Calculations on the cubic NaCl(100)/cubic PtP2(110) heterojunction, lattice match 2 with r2SCAN+rVV10 with HSE06 band edges yield a valence offset (film less substrate) of -2.56 eV and a conduction offset (film less substrate) of 2.37 eV.

Calculations on orthorhombic FeAl3Si2(001) grown on cubic KCl(100) with r2SCAN+rVV10 yield a shortest distance across of 2.48 Å and an interface dipole of 2.85 eV.

With HSE06 with spin–orbit coupling, we obtain for In0.5Ga0.5As0.75P0.25/Al0.5Ga0.5As on GaAs(001) an electron barrier from the first layer into the second of 0.601 eV, a hole barrier from the first layer into the second of 0.325 eV, a computed first layer's gap of 1.03 eV and a computed second layer's gap of 1.96 eV.

With DFT-r2SCAN, we obtain for BeZnGa4SnGeP8 (space group P-42m) a strain at the best match to Si(001) that keeps its symmetry of 0.0 %, a smallest cell that fits Si(001) within 2% of 30 Å², a strain at the best simple match to Si(001) that keeps its symmetry of 0.0 % and a strain at the best simple match to Si(001) of 0.0 %.

Calculations on GeSi2O6 (space group C2, monoclinic) with DFT-r2SCAN yield a magnetic moment of 0.00 μB/atom.

Calculations on face-centered cubic Au(111) grown on cubic ZrO2(110), lattice match 2 with r2SCAN+rVV10 yield a shortest distance across of 2.44 Å and an interface dipole of 1.25 eV.

With r2SCAN+rVV10, we obtain for Fm-3m NaF(100) on Pnma YF3(010) a work of separation of 0.453 J/m², a shortest distance across of 2.18 Å and an interface dipole of -1.63 eV.

Calculations on NbC on CdSe(0001) with DFT-r2SCAN yield an interface energy of 0.0422 J/m².

With r2SCAN+rVV10, we obtain for orthorhombic LaYO3(100) grown on cubic ZnGa2O4(110) a work of separation of 2.45 J/m², a shortest distance across of 1.86 Å and an interface dipole of -2.07 eV.

With r2SCAN+rVV10, we obtain for Fm-3m CaO(100) on P63mc ZnO(10-10) a work of separation of 1.28 J/m², a shortest distance across of 2.02 Å and an interface dipole of -1.86 eV.

Calculations on the trigonal BaSb2O6(11-20)/tetragonal Ba2ZrO4(001) heterojunction with r2SCAN+rVV10 with HSE06 band edges yield a valence offset (film less substrate) of -1.44 eV and a conduction offset (film less substrate) of -1.19 eV.

With DFT-r2SCAN, we obtain for Sc6CN2 (space group P-31m, trigonal) a formation energy of -1.15 eV/atom.

With r2SCAN+rVV10, we obtain for monoclinic ZrTe3(001) grown on cubic GaSb(100) a shortest distance across of 2.73 Å and an interface dipole of 0.240 eV.

Calculations on tetragonal CuAl2(101) on hexagonal AlN(10-10) with r2SCAN+rVV10 with HSE06 band edges (remark: this method failed a lab check: a barrier's change between two metals on one substrate) yield an electron barrier of 2.59 eV and a hole barrier of 3.05 eV.

With HSE06 with spin–orbit coupling, we obtain for the Cd0.5625Zn0.4375Se–ZnTe0.6875S0.3125 heterointerface, (001) orientation, at the in-plane lattice constant of Cd0.5625Zn0.4375Se an electron barrier from the first layer into the second of 0.745 eV, a hole barrier from the first layer into the second of -0.698 eV, a computed first layer's gap of 1.69 eV and a computed second layer's gap of 1.74 eV.

Calculations on the orthorhombic GdScO3(110)/rhombohedral MnTiO3(01-12) heterojunction with r2SCAN+rVV10 with HSE06 band edges (remark: 4f levels left out) yield a valence offset (film less substrate) of -1.58 eV and a conduction offset (film less substrate) of 1.34 eV.

Calculations on cubic TiN(100) grown on cubic CaSe(100), lattice match 2 with r2SCAN+rVV10 yield a shortest distance across of 2.64 Å and an interface dipole of 0.0688 eV.

Calculations on Pmc21 AlGaN2(100) [wurtzite (11-20)] on P21 HfZrO4(10-2) [ferroelectric hafnia (210)] with r2SCAN+rVV10 with HSE06 band edges yield a valence offset (film less substrate) of 1.28 eV and a conduction offset (film less substrate) of -0.0464 eV.

With DFT-r2SCAN, we obtain for ZrTa3Re4 (space group R3m, rhombohedral) a volume of 17.3 Å³/atom.

Calculations on hexagonal Ti(10-10) grown on cubic SrS(100) with r2SCAN+rVV10 yield a shortest distance across of 2.63 Å and an interface dipole of 2.16 eV.

With DFT-r2SCAN, we obtain for rocksalt zirconium carbide a bulk modulus of 231 GPa. Experimentally, it has a bulk modulus of 223.1 GPa (rock salt, single crystal, from stiffness constants).

Calculations on Rh(111) on ZrO2(210) (polar orthorhombic hafnia structure) with r2SCAN+rVV10 with HSE06 band edges yield an electron barrier of 2.53 eV.

Calculations on P42/nmc HfO2(001) on Pnma SrHfO3(101) with r2SCAN+rVV10 with HSE06 band edges yield a valence offset (film less substrate) of -1.13 eV and a conduction offset (film less substrate) of -0.563 eV.

With r2SCAN+rVV10, we obtain for B1 MgO(100) grown on cubic PbTe(100) a work of separation of 0.406 J/m², a shortest distance across of 3.27 Å and an interface dipole of -0.431 eV.